DFT results

CaCd3O4 [P4/mmm], neutral V_Ca center, supercell size: 32 atoms
functional: DFT (r2SCAN)
density of states N(E) averaged over approximately EF ± 0.4 eV: 0.580 states/eV per atom

Mg2Pt3Si [R-3m], neutral Mg_Si center, supercell size: 24 atoms
functional: DFT-PBEsol
density of states N(E) averaged over approximately EF ± 0.4 eV: 0.236 states/eV per atom

Al4CoFe2 [I4/mmm], neutral V_Fe center, supercell size: 28 atoms
functional: DFT (r2SCAN)
remark: doubtful: the average over energy may be far from the value at the Fermi level itself, and can even change the other way
density of states N(E) averaged over approximately EF ± 0.4 eV: 0.673 states/eV per atom

Sc4RuCu2Ga [R-3m], neutral Ga-on-Sc antisite (next to 4 Cu, 1 Ga, 3 Ru and 6 Sc), 32-atom cell
functional: HISS
density of states N(E) averaged over approximately EF ± 0.4 eV: 0.442 states/eV per atom

C4HfZr3 [R-3m], P_C center (next to 6 Zr), site fraction 1/16
functional: rev-vdW-DF2
density of states N(E) averaged over approximately EF ± 0.4 eV: 0.167 states/eV per atom

Ti2Nb8Ge3Si3 [P1], neutral H interstitial, 32-atom cell
functional: DFT (r2SCAN)
density of states N(E) averaged over approximately EF ± 0.4 eV: 0.585 states/eV per atom

PdRh2Sc4Zn [R-3m], Ti_Sc center (next to 1 Pd, 4 Rh and 3 Zn), site fraction 1/16
functional: hybrid DFT (HSE06)
density of states N(E) averaged over approximately EF ± 0.4 eV: 0.463 states/eV per atom

Hf3Zn3N [Fd-3m], Sr substituting for Hf, 1 in 12
functional: DFT-PBEsol
remark: doubtful: the average over energy may be far from the value at the Fermi level itself, and can even change the other way
density of states N(E) averaged over approximately EF ± 0.4 eV: 0.560 states/eV per atom

Al4BaZn3 [P4/mmm], Ge_Al center, site fraction 1/16
functional: DFT (LDA)
density of states N(E) averaged over approximately EF ± 0.4 eV: 0.343 states/eV per atom

Ba2Au4AlGe3 [P-4m2]
functional: hybrid DFT (HSE06)
density of states N(E) averaged over approximately EF ± 0.4 eV: 0.370 states/eV per atom
Hill shear modulus: 35.46 GPa
aggregate Young's modulus Y (VRH): 91.02 GPa
single-crystal elastic constant C11: 124.3 GPa
single-crystal elastic constant C12: 30.01 GPa
single-crystal elastic constant C13: 54.72 GPa

LaMgRh4 [F-43m], neutral V_Mg center, supercell size: 24 atoms
functional: DFT (r2SCAN)
density of states N(E) averaged over approximately EF ± 0.4 eV: 0.894 states/eV per atom

Se2Te3Y6 [C2/m], P_Se center, site fraction 1/6
functional: hybrid DFT (HSE06)
density of states N(E) averaged over approximately EF ± 0.4 eV: 0.463 states/eV per atom

Ba4AsSe2 [Cmcm], Al substituting for As, 16.7% Al
functional: DFT-PBEsol
density of states N(E) averaged over approximately EF ± 0.4 eV: 0.599 states/eV per atom

Ru3Ta [P6_3/mmc], neutral Ta_Ru center, supercell size: 24 atoms
functional: hybrid DFT (HSE06)
density of states N(E) averaged over approximately EF ± 0.4 eV: 0.733 states/eV per atom

Ir2NpSi2 [P4/nmm], neutral Ir_Np center, supercell size: 40 atoms
functional: PBEsol+SOC
remark: not the ground state
density of states N(E) averaged over approximately EF ± 0.4 eV: 1.260 states/eV per atom
net spin magnetisation per cell: 20.2 μ_B
maximum site-projected spin moment: 2.968 μ_B
maximum absolute local orbital moment: 3.289 μ_B

GaNiPdTi [F-43m], neutral V_Ga center, supercell size: 32 atoms
functional: DFT (r2SCAN)
density of states N(E) averaged over approximately EF ± 0.4 eV: 0.722 states/eV per atom